Relaxed structures from a DFT study of these cases:
- an O vacancy with added F near the interface of SiO2 on GaN(1-100)
- an O vacancy near the interface of SiO2 on GaN(1-100)

They can include metastable forms and reference structures, such as a clean host or a free molecule. Learned potentials proposed many of the starting structures, and made any amorphous part.

A periodic cell (FGa80H4N80O69Si35, charge +1), relaxed in HSE06:
269
Lattice="12.7344 0 0 0 10.3688 0 -0.7418 0.9081 25.2844" pbc="T T T"
N 10.896 4.702 0.426
Ga 10.905 2.728 0.6
N 4.574 4.832 0.637
Ga 1.393 8.044 0.605
N 1.462 10.034 0.609
Ga 1.405 2.793 0.692
N 7.716 4.609 0.707
N 1.396 4.745 0.679
Ga 10.933 7.935 0.657
Ga 7.737 8.015 0.702
N 10.852 9.889 0.654
Ga 4.593 2.875 0.807
Ga 4.551 8.052 0.804
N 4.62 10.007 0.835
Ga 7.731 2.694 0.945
N 7.697 9.983 0.913
Ga 12.519 0.238 1.498
Ga 9.339 5.362 1.546
Ga 12.483 5.424 1.473
N 12.511 2.188 1.581
Ga 2.969 5.478 1.596
N 9.344 7.31 1.633
N 12.551 7.376 1.594
Ga 9.346 0.211 1.724
Ga 2.986 0.279 1.693
N 2.982 2.23 1.691
N 9.403 2.155 1.731
Ga 6.171 5.422 1.653
N 2.92 7.419 1.677
N 6.158 7.365 1.692
Ga 6.146 0.265 1.839
N 6.113 2.203 1.839
Ga 12.51 2.823 3.416
N 2.972 4.81 3.442
N 9.349 4.775 3.426
N 12.505 4.787 3.357
Ga 12.533 8.007 3.424
N 12.527 9.972 3.382
Ga 9.371 2.822 3.521
Ga 2.967 2.854 3.504
N 6.153 4.801 3.501
Ga 2.942 8.024 3.501
Ga 6.158 7.998 3.523
Ga 9.351 7.97 3.466
N 9.351 9.929 3.531
N 2.966 9.982 3.506
Ga 6.149 2.852 3.608
N 6.148 9.948 3.616
Ga 1.352 5.429 4.338
Ga 10.946 5.42 4.346
Ga 1.352 0.25 4.369
Ga 10.963 0.224 4.379
N 1.357 2.207 4.386
N 10.961 2.181 4.416
Ga 4.548 5.443 4.4
Ga 7.769 5.422 4.389
N 1.356 7.381 4.419
N 4.539 7.388 4.431
N 7.763 7.366 4.425
N 10.958 7.37 4.394
Ga 4.54 0.247 4.456
Ga 7.77 0.228 4.451
N 4.537 2.203 4.464
N 7.775 2.188 4.453
Ga 1.362 2.838 6.215
Ga 10.94 2.832 6.234
N 1.364 4.795 6.201
N 4.559 4.799 6.248
N 7.762 4.788 6.24
N 10.938 4.789 6.208
Ga 1.37 8.021 6.247
Ga 10.954 8.011 6.229
N 1.368 9.977 6.219
N 10.951 9.965 6.229
Ga 4.553 2.845 6.271
Ga 7.767 2.834 6.268
Ga 4.546 8.02 6.263
Ga 7.759 8.012 6.254
N 4.545 9.971 6.28
N 7.759 9.964 6.281
Ga 2.95 5.437 7.133
Ga 6.166 5.431 7.147
Ga 12.518 5.431 7.143
N 2.95 2.2 7.153
N 6.162 2.2 7.17
N 9.357 2.197 7.188
N 12.52 2.196 7.16
Ga 9.357 5.425 7.151
N -0.199 7.382 7.208
N 2.952 7.389 7.208
N 6.148 7.381 7.172
N 9.365 7.377 7.16
Ga -0.207 10.609 7.152
Ga 2.947 10.613 7.156
Ga 6.151 10.61 7.157
Ga 9.363 10.608 7.153
Ga -0.228 2.841 8.974
Ga 2.96 2.844 8.963
Ga 6.169 2.845 8.986
Ga 9.343 2.841 9.016
N -0.22 4.799 9.003
N 2.954 4.803 8.983
N 6.171 4.799 9.002
N 9.353 4.791 9.004
Ga -0.187 8.024 9.047
Ga 6.148 8.023 8.999
Ga 9.369 8.024 8.981
N -0.204 9.973 8.996
N 2.955 9.977 8.997
N 6.145 9.973 8.989
N 9.353 9.979 8.994
Ga 2.956 8.032 9.051
N 1.369 2.189 9.867
N 4.565 2.195 9.873
N 10.934 2.21 9.944
Ga 4.564 5.449 9.86
Ga 7.772 5.417 9.935
Ga 10.926 5.425 9.948
Ga 1.365 5.462 9.897
N 7.765 7.369 9.867
Ga 1.377 10.59 9.926
Ga 4.553 10.601 9.897
Ga 7.739 10.632 9.87
Ga 10.944 10.618 9.904
N 7.74 2.221 9.957
N 4.55 7.396 9.985
N 10.951 7.377 9.954
N 1.399 7.405 10.084
Ga 1.357 2.879 11.628
Ga 7.78 8.05 11.644
Ga 4.572 2.852 11.657
N 1.371 4.845 11.743
N 4.558 4.812 11.695
N 4.535 9.974 11.73
N 7.721 9.995 11.675
N 10.948 9.97 11.726
Ga 7.721 2.846 11.808
Ga 10.932 2.861 11.769
N 7.787 4.788 11.808
N 10.908 4.808 11.809
Ga 4.596 8.043 11.832
Ga 10.947 8.022 11.768
N 1.386 9.952 11.765
Ga 1.381 8.033 11.991
N 2.948 2.255 12.515
Ga 2.988 5.494 12.529
N -0.164 2.167 12.622
N 9.337 2.161 12.643
N 6.254 7.353 12.614
Ga 9.325 10.597 12.591
N 6.086 2.159 12.736
Ga 6.162 5.403 12.656
N 9.321 7.437 12.654
Ga -0.213 10.56 12.695
Ga 2.966 10.598 12.697
Ga 6.145 10.558 12.669
Ga -0.233 5.399 12.751
Ga 9.345 5.458 12.821
N -0.247 7.346 12.902
N 3.104 7.362 13.102
H 9.368 2.433 13.625
F 2.863 4.375 14.143
Si 2.885 2.711 14.158
Si 0.009 2.789 14.246
O 5.922 4.439 14.18
O 6.083 9.554 14.191
O 9.157 9.794 14.186
H 2.917 10.405 14.214
Si 5.772 2.864 14.334
O -0.122 4.375 14.252
Si 6.379 7.988 14.261
Si 9.221 8.203 14.258
O -0.209 9.633 14.267
Si 12.154 8.099 14.514
O 9.489 5.052 14.593
O 1.489 2.338 14.809
O 4.269 2.419 14.855
O 5.221 7.093 14.947
Si 3.642 7.47 14.887
O 7.833 7.622 14.889
O 10.611 7.785 14.936
O 11.629 1.966 15.053
O 6.657 2.175 15.447
O 0.173 7.386 15.738
O 3.647 8.902 15.666
O 2.88 6.373 15.795
Si 9.365 4.733 16.168
O 7.902 4.149 16.477
Si 11.359 2.311 16.613
O 10.397 3.574 16.615
Si 7.27 2.729 16.838
O 8.241 1.505 17.149
O 0.04 2.698 17.265
O 9.589 5.895 17.257
Si 3.884 9.143 17.281
O 10.758 1.042 17.394
Si 2.791 6.371 17.443
Si 0.101 7.567 17.365
O 0.403 9.138 17.578
O 2.784 10.273 17.638
O 1.251 6.55 17.883
O 3.631 7.668 17.913
O 5.273 9.604 17.99
O 6.302 3.003 18.079
O 3.417 5.053 18.117
Si 9.354 1.091 18.202
O 11.492 7.261 18.174
Si 1.438 9.962 18.488
Si 10.118 6.547 18.635
Si 0.441 2.48 18.817
O 9.018 10.039 18.799
O 0.808 0.938 19.067
O 1.667 3.424 19.111
O 8.954 7.534 19.144
O 9.425 2.249 19.326
Si 3.109 4.021 19.343
O 4.175 2.827 19.418
Si 5.758 2.572 19.532
Si 5.629 9.854 19.585
O 1.86 8.97 19.663
O 6.062 1.022 19.791
O 11.96 2.929 19.754
Si 8.551 8.917 19.845
O 10.436 5.612 19.939
O 6.935 8.986 20.034
Si 10.605 2.399 20.431
O 4.308 9.601 20.505
O 6.423 3.399 20.758
O 3.1 4.726 20.782
Si 2.929 8.792 20.843
O 3.371 7.268 20.945
O 10.894 0.916 20.96
O 8.173 5.328 21.162
O 5.483 5.788 21.224
O 9.416 9.119 21.214
Si 9.773 5.086 21.331
O 10.108 3.507 21.483
Si 3.89 5.892 21.533
Si 6.707 4.776 21.554
O 12.054 8.996 21.78
Si 10.71 9.92 21.799
O 2.055 9.177 22.131
O 10.349 5.766 22.717
Si 0.58 9.301 22.791
O 3.491 5.782 23.109
O 0.311 10.884 23.123
O 6.72 4.677 23.176
O 10.522 10.428 23.313
O 8.21 11.04 23.84
O 2.627 0.889 23.859
O 5.426 11.067 23.9
O 8.276 6.609 23.963
Si 9.881 6.465 24.112
O 5.632 6.809 24.138
O 0.56 8.44 24.152
Si 9.742 1.034 24.295
Si 1.095 1.291 24.27
Si 6.906 5.853 24.26
O 10.086 2.596 24.377
O 0.789 2.852 24.377
Si 4.041 6.612 24.371
O 10.448 7.919 24.383
Si 4.029 1.298 24.51
O 3.478 8.088 24.527
H 7.036 8.726 24.472
Si 6.858 1.165 24.554
O 4.075 2.89 24.555
O 6.945 2.736 24.671
H 0.686 5.988 24.997

A periodic cell (FGa80H4N80O69Si35, charge -1), relaxed in HSE06:
269
Lattice="12.7344 0 0 0 10.3688 0 -0.7418 0.9081 25.2844" pbc="T T T"
N 10.881 4.725 0.399
Ga 10.892 2.751 0.584
N 4.569 4.86 0.65
Ga 10.92 7.956 0.639
Ga 1.38 8.066 0.611
N 10.839 9.913 0.64
N 1.454 10.057 0.594
Ga 1.393 2.815 0.678
N 7.7 4.635 0.69
N 1.387 4.768 0.663
Ga 7.718 8.04 0.676
Ga 4.583 2.902 0.804
Ga 4.539 8.08 0.804
N 4.613 10.035 0.817
Ga 7.718 2.72 0.926
N 7.685 10.009 0.889
Ga 12.508 0.26 1.49
Ga 9.324 5.386 1.531
Ga 12.47 5.444 1.46
N 12.498 2.21 1.559
Ga 2.954 5.501 1.599
N 9.322 7.334 1.595
N 12.533 7.397 1.574
Ga 9.331 0.236 1.71
Ga 2.977 0.303 1.685
N 9.389 2.18 1.708
N 2.97 2.254 1.673
Ga 6.163 5.449 1.66
N 2.909 7.443 1.665
N 6.149 7.391 1.674
Ga 6.138 0.29 1.827
N 6.104 2.228 1.823
N 12.485 4.805 3.332
Ga 12.493 2.842 3.405
N 2.955 4.827 3.427
N 9.323 4.794 3.397
Ga 9.32 7.991 3.436
Ga 12.511 8.024 3.411
N 12.511 9.991 3.359
Ga 9.349 2.843 3.507
Ga 2.952 2.872 3.497
N 6.137 4.819 3.487
Ga 2.929 8.043 3.495
Ga 6.142 8.02 3.514
N 9.326 9.95 3.503
N 2.954 10.001 3.485
Ga 6.134 2.871 3.601
N 6.132 9.969 3.593
Ga 1.333 5.446 4.33
Ga 10.919 5.436 4.326
N 10.921 7.385 4.336
Ga 7.749 0.246 4.447
Ga 10.939 0.243 4.358
Ga 1.339 0.265 4.359
N 1.34 2.221 4.359
N 4.522 2.22 4.444
N 7.757 2.206 4.436
N 10.939 2.199 4.385
Ga 7.749 5.441 4.387
Ga 4.531 5.46 4.399
N 1.34 7.396 4.382
N 4.53 7.405 4.405
N 7.743 7.385 4.403
Ga 4.527 0.265 4.452
Ga 1.346 2.849 6.205
Ga 10.91 2.844 6.217
N 1.343 4.803 6.171
N 4.541 4.807 6.225
N 7.731 4.8 6.218
N 10.897 4.796 6.167
Ga 1.353 8.024 6.227
Ga 7.727 8.025 6.25
Ga 10.901 8.024 6.176
N 1.354 9.984 6.189
N 10.915 9.98 6.188
Ga 7.739 2.847 6.267
Ga 4.534 2.855 6.268
Ga 4.536 8.03 6.255
N 4.535 9.982 6.257
N 7.731 9.978 6.261
N 2.932 2.203 7.128
N 12.494 2.203 7.113
Ga 2.932 5.445 7.129
Ga 9.325 5.435 7.142
Ga 12.482 5.435 7.111
N 9.331 7.387 7.131
N 12.473 7.382 7.08
Ga 9.335 10.618 7.144
Ga 12.503 10.621 7.113
N 6.138 2.21 7.162
N 9.33 2.206 7.165
Ga 6.139 5.443 7.157
N 2.947 7.394 7.154
N 6.131 7.394 7.165
Ga 2.936 10.614 7.155
Ga 6.128 10.619 7.17
Ga -0.252 2.834 8.947
N 2.938 4.794 8.95
N 12.463 4.78 8.938
Ga 12.47 8.027 8.915
N -0.239 9.979 8.925
Ga 2.944 2.84 8.959
Ga 9.309 2.847 9.011
Ga 6.132 2.851 9.001
N 6.139 4.804 8.989
N 9.307 4.795 8.977
Ga 2.947 8.011 9.036
Ga 6.116 8.026 9.03
Ga 9.327 8.024 8.975
N 2.958 9.967 8.97
N 6.128 9.981 8.988
N 9.322 9.983 8.966
N 1.342 2.164 9.814
N 1.28 7.381 9.777
N 4.538 2.186 9.879
N 10.906 2.204 9.905
Ga 7.732 5.421 9.945
Ga 10.895 5.417 9.916
Ga 1.323 5.452 9.854
Ga 4.528 5.467 9.889
N 7.742 7.375 9.88
N 10.917 7.369 9.885
Ga 1.358 10.566 9.884
Ga 4.532 10.58 9.938
Ga 7.718 10.635 9.88
Ga 10.931 10.614 9.866
N 7.712 2.226 9.952
N 4.549 7.414 10.006
Ga 1.332 2.855 11.591
Ga 4.514 2.896 11.668
Ga 10.92 2.85 11.74
N 1.304 4.777 11.665
N 4.5 4.842 11.697
Ga 1.493 7.884 11.726
Ga 7.791 8.046 11.682
Ga 10.989 8 11.713
N 1.388 9.894 11.679
N 7.726 9.998 11.68
N 10.956 9.951 11.663
Ga 7.681 2.863 11.818
N 7.738 4.801 11.805
N 10.859 4.794 11.767
N 4.543 9.957 11.768
Ga 4.558 8.013 12.016
Ga 2.883 5.847 12.427
N 2.909 2.217 12.5
Ga 9.351 10.598 12.548
N -0.195 2.11 12.585
N 9.318 2.162 12.611
N 9.379 7.439 12.634
Ga -0.182 10.49 12.63
N 6.057 2.17 12.748
Ga -0.239 5.375 12.675
Ga 6.087 5.442 12.68
N 6.341 7.369 12.731
Ga 2.925 10.538 12.704
Ga 6.14 10.555 12.698
Ga 9.314 5.461 12.802
N -0.239 7.313 12.805
N 3.644 7.203 13.545
H 9.368 2.426 13.595
Si 2.827 2.799 14.106
F 2.741 4.418 14.07
Si -0.027 2.758 14.193
O -0.234 4.337 14.188
O 5.944 4.456 14.205
Si 9.397 8.223 14.231
O -0.128 9.591 14.22
O 6.237 9.587 14.24
O 9.379 9.817 14.158
H 2.877 10.299 14.217
Si 5.724 2.89 14.336
Si 6.569 8.023 14.376
Si 12.289 8.038 14.423
O 9.362 4.999 14.581
O 1.452 2.352 14.78
O 4.205 2.495 14.829
O 8.057 7.704 14.944
O 10.758 7.731 14.914
O 11.622 1.93 15.046
Si 4.053 7.315 15.168
O 5.663 7.169 15.389
O 6.565 2.184 15.489
O 0.334 7.327 15.659
O 3.824 8.793 15.874
O 3.302 6.203 16.088
Si 9.287 4.705 16.156
Si 11.33 2.308 16.582
O 10.323 3.534 16.575
O 7.838 4.135 16.584
Si 7.208 2.696 16.869
O 8.222 1.492 17.14
O 9.573 5.87 17.236
O -0.02 2.751 17.277
Si 0.223 7.476 17.282
O 10.751 1.035 17.39
Si 3.972 9.108 17.444
O 0.504 9.047 17.555
Si 2.955 6.335 17.657
O 2.864 10.254 17.759
O 1.359 6.484 17.877
O 11.591 7.143 18.069
O 5.354 9.602 18.143
Si 9.347 1.114 18.19
O 6.258 2.86 18.154
O 3.674 7.687 18.191
O 3.533 5.06 18.455
Si 1.462 9.924 18.495
Si 10.177 6.538 18.564
Si 0.427 2.456 18.796
O 8.984 10.107 18.871
O 0.743 0.894 18.986
O 1.704 3.336 19.096
O 9.075 7.595 19.081
O 9.451 2.296 19.294
Si 3.113 3.914 19.511
Si 5.764 2.482 19.634
O 4.175 2.714 19.591
Si 5.681 9.78 19.734
O 12 2.922 19.801
O 1.828 9.006 19.75
O 10.433 5.625 19.909
Si 8.607 8.911 19.861
O 6.079 0.953 20.006
O 7.001 8.91 20.137
Si 10.606 2.423 20.421
O 4.355 9.436 20.626
O 6.458 3.381 20.795
Si 2.917 8.706 20.882
O 10.862 0.939 20.971
O 3.024 4.544 20.989
O 3.216 7.135 20.956
O 8.14 5.369 21.128
O 5.398 5.728 21.241
O 9.47 9.089 21.232
Si 9.745 5.116 21.293
O 10.084 3.538 21.46
Si 6.687 4.785 21.551
Si 3.806 5.804 21.592
O 12.08 9.015 21.778
Si 10.734 9.934 21.805
O 2.085 9.123 22.194
O 10.312 5.796 22.687
Si 0.597 9.298 22.802
O 0.329 10.887 23.109
O 6.736 4.708 23.172
O 3.447 5.776 23.177
O 10.536 10.447 23.318
O 2.626 0.927 23.841
O 8.208 11.063 23.819
O 5.42 11.101 23.877
O 8.257 6.658 23.954
Si 9.862 6.493 24.09
O 5.613 6.829 24.114
O 0.535 8.445 24.165
Si 9.739 1.056 24.284
Si 1.092 1.311 24.259
Si 6.896 5.888 24.252
O 10.079 2.618 24.357
O 0.773 2.87 24.36
Si 4.03 6.638 24.394
O 10.438 7.944 24.359
H 6.989 8.767 24.444
Si 6.854 1.19 24.534
Si 4.027 1.33 24.498
O 4.075 2.922 24.545
O 3.475 8.117 24.526
O 6.945 2.761 24.649
H 0.681 6.017 24.985

A periodic cell (FGa80H4N80O69Si35, net moment 1 μB), relaxed in HSE06:
269
Lattice="12.7344 0 0 0 10.3688 0 -0.7418 0.9081 25.2844" pbc="T T T"
N 10.887 4.718 0.408
Ga 10.897 2.744 0.588
N 4.571 4.851 0.643
Ga 10.925 7.95 0.644
Ga 1.385 8.058 0.606
N 10.844 9.905 0.644
N 1.456 10.049 0.597
Ga 1.397 2.808 0.681
N 7.706 4.626 0.695
N 1.39 4.761 0.668
Ga 7.725 8.031 0.684
Ga 4.587 2.893 0.802
Ga 4.543 8.071 0.802
N 4.615 10.025 0.823
Ga 7.722 2.711 0.931
N 7.689 10 0.897
Ga 12.512 0.253 1.49
Ga 9.33 5.377 1.535
Ga 12.475 5.438 1.463
N 12.503 2.203 1.566
Ga 2.96 5.493 1.595
N 9.329 7.326 1.608
N 12.54 7.39 1.58
Ga 9.336 0.228 1.713
Ga 2.98 0.295 1.685
N 2.974 2.245 1.678
N 9.394 2.171 1.715
Ga 6.166 5.439 1.655
N 2.913 7.435 1.668
N 6.152 7.382 1.68
Ga 6.14 0.281 1.829
N 6.107 2.219 1.828
N 12.493 4.799 3.341
Ga 12.499 2.836 3.406
N 2.961 4.822 3.432
N 9.332 4.788 3.408
Ga 9.33 7.984 3.445
Ga 12.519 8.019 3.413
N 12.516 9.985 3.366
Ga 9.357 2.836 3.51
Ga 2.957 2.866 3.497
N 6.143 4.813 3.491
Ga 2.933 8.037 3.495
Ga 6.147 8.012 3.515
N 9.334 9.943 3.513
N 2.958 9.995 3.491
Ga 6.139 2.864 3.601
N 6.137 9.962 3.601
Ga 1.34 5.441 4.33
Ga 10.929 5.431 4.331
Ga 7.756 0.24 4.446
Ga 10.947 0.237 4.363
Ga 1.343 0.261 4.359
N 1.346 2.217 4.368
N 7.763 2.2 4.442
N 10.947 2.194 4.396
Ga 7.756 5.434 4.386
Ga 4.537 5.454 4.397
N 1.345 7.392 4.395
N 4.532 7.399 4.415
N 7.749 7.379 4.412
N 10.934 7.38 4.357
Ga 4.531 0.259 4.45
N 4.527 2.214 4.45
Ga 1.352 2.847 6.205
Ga 10.921 2.841 6.22
N 1.351 4.803 6.182
N 4.548 4.805 6.233
N 7.742 4.796 6.227
N 10.913 4.795 6.184
Ga 1.358 8.026 6.23
Ga 10.919 8.021 6.192
N 1.358 9.984 6.199
N 10.927 9.976 6.202
Ga 7.749 2.843 6.265
Ga 4.541 2.852 6.266
Ga 4.538 8.027 6.256
Ga 7.736 8.021 6.25
N 4.537 9.979 6.265
N 7.739 9.973 6.268
N 2.938 2.204 7.136
N 12.503 2.205 7.131
Ga 2.94 5.444 7.127
Ga 9.337 5.433 7.143
Ga 12.496 5.436 7.121
N 9.341 7.385 7.142
N 12.494 7.385 7.125
Ga 9.344 10.616 7.144
Ga 12.509 10.62 7.123
N 6.147 2.206 7.164
N 9.34 2.204 7.173
Ga 6.149 5.438 7.152
N 2.947 7.395 7.176
N 6.133 7.389 7.172
Ga 2.939 10.615 7.151
Ga 6.135 10.615 7.162
N -0.229 9.983 8.948
Ga -0.244 2.843 8.954
Ga 2.952 2.844 8.956
Ga 6.147 2.847 8.992
Ga 9.322 2.846 9.009
N -0.247 4.793 8.968
N 2.947 4.8 8.961
N 6.152 4.801 8.995
N 9.328 4.795 8.988
Ga -0.242 8.032 8.955
Ga 2.947 8.024 9.039
Ga 6.122 8.022 9.02
Ga 9.338 8.027 8.974
N 2.952 9.975 8.98
N 6.131 9.975 8.987
N 9.331 9.984 8.975
N 1.352 2.189 9.835
N 4.549 2.187 9.873
N 10.917 2.212 9.919
Ga 7.75 5.419 9.938
Ga 10.909 5.427 9.926
Ga 1.346 5.461 9.866
Ga 4.543 5.455 9.877
N 1.315 7.396 9.884
N 7.747 7.372 9.876
N 10.926 7.379 9.91
Ga 1.36 10.591 9.89
Ga 4.537 10.586 9.919
Ga 7.723 10.632 9.874
Ga 10.932 10.621 9.877
N 7.723 2.223 9.952
N 4.538 7.402 10.009
Ga 1.351 2.872 11.607
Ga 4.546 2.86 11.661
Ga 10.925 2.862 11.748
N 1.363 4.83 11.707
N 4.537 4.811 11.695
Ga 7.781 8.044 11.668
Ga 10.962 8.019 11.73
N 1.369 9.944 11.705
N 7.722 9.994 11.677
N 10.949 9.967 11.686
Ga 7.701 2.851 11.81
N 7.768 4.792 11.805
N 10.892 4.808 11.784
Ga 1.401 7.981 11.806
N 4.537 9.957 11.751
Ga 4.57 8.014 11.938
N 2.928 2.225 12.505
Ga 2.961 5.617 12.523
N -0.18 2.153 12.598
N 9.33 2.164 12.622
N 9.354 7.44 12.642
Ga 9.336 10.6 12.564
N 6.073 2.157 12.741
Ga -0.227 5.399 12.706
Ga 6.134 5.415 12.667
N 6.3 7.354 12.685
Ga -0.205 10.538 12.657
Ga 2.936 10.548 12.696
Ga 6.14 10.549 12.684
Ga 9.335 5.461 12.809
N -0.243 7.341 12.836
N 3.433 7.256 13.38
H 9.37 2.431 13.605
Si 2.856 2.729 14.132
F 2.808 4.375 14.114
Si -0.009 2.784 14.214
O -0.162 4.369 14.215
O 5.913 4.439 14.19
Si 9.328 8.217 14.243
O -0.165 9.623 14.236
O 6.174 9.565 14.218
O 9.289 9.809 14.17
H 2.881 10.335 14.213
Si 5.745 2.866 14.334
Si 6.497 8.001 14.332
Si 12.24 8.075 14.459
O 9.417 5.018 14.583
O 1.465 2.336 14.793
O 4.237 2.431 14.842
O 7.971 7.667 14.925
O 10.705 7.755 14.919
O 11.618 1.964 15.042
Si 3.889 7.366 15.055
O 5.491 7.12 15.219
O 6.612 2.176 15.467
O 0.28 7.357 15.682
O 3.757 8.834 15.783
O 3.129 6.264 15.969
Si 9.316 4.72 16.16
O 7.859 4.143 16.534
Si 11.34 2.316 16.592
O 10.352 3.557 16.597
Si 7.235 2.71 16.856
O 8.234 1.5 17.143
O 9.572 5.887 17.241
O 0.005 2.734 17.266
Si 0.177 7.513 17.309
O 10.756 1.04 17.384
Si 3.941 9.122 17.372
Si 2.893 6.348 17.576
O 0.465 9.085 17.557
O 2.834 10.261 17.702
O 1.315 6.51 17.88
O 6.274 2.918 18.119
O 11.552 7.189 18.098
O 3.66 7.681 18.078
O 5.325 9.604 18.074
Si 9.355 1.107 18.194
O 3.498 5.06 18.324
Si 1.454 9.94 18.486
Si 10.154 6.544 18.589
Si 0.434 2.468 18.8
O 9.004 10.081 18.84
O 0.767 0.912 19.012
O 1.695 3.369 19.093
O 9.029 7.573 19.106
O 9.447 2.281 19.303
Si 3.116 3.954 19.447
O 4.179 2.757 19.526
Si 5.766 2.518 19.592
O 1.841 8.992 19.71
Si 5.662 9.809 19.668
O 11.989 2.928 19.78
O 6.077 0.979 19.916
O 10.437 5.622 19.916
Si 8.587 8.916 19.854
O 6.976 8.94 20.092
Si 10.61 2.417 20.424
O 4.338 9.499 20.57
O 6.452 3.388 20.777
O 3.052 4.61 20.912
O 3.276 7.183 20.941
Si 2.922 8.739 20.862
O 10.877 0.933 20.966
O 8.155 5.357 21.138
O 5.431 5.75 21.23
O 9.449 9.105 21.225
Si 9.758 5.108 21.305
O 10.096 3.529 21.467
Si 6.698 4.783 21.549
Si 3.839 5.838 21.567
O 12.071 9.009 21.776
Si 10.726 9.931 21.802
O 2.075 9.143 22.165
O 10.328 5.788 22.696
Si 0.592 9.3 22.795
O 3.464 5.781 23.148
O 0.324 10.886 23.111
O 6.733 4.698 23.171
O 10.532 10.441 23.316
O 2.627 0.913 23.846
O 8.209 11.055 23.825
O 5.422 11.089 23.884
O 8.265 6.641 23.957
Si 9.87 6.484 24.096
O 5.621 6.822 24.122
O 0.547 8.444 24.157
Si 9.74 1.049 24.287
Si 1.093 1.304 24.26
Si 6.901 5.876 24.253
O 10.082 2.611 24.363
O 0.779 2.864 24.364
Si 4.035 6.629 24.384
O 10.443 7.936 24.368
Si 6.855 1.181 24.54
Si 4.028 1.318 24.5
O 4.075 2.911 24.547
O 3.477 8.108 24.525
H 7.007 8.752 24.453
O 6.944 2.752 24.656
H 0.683 6.007 24.988
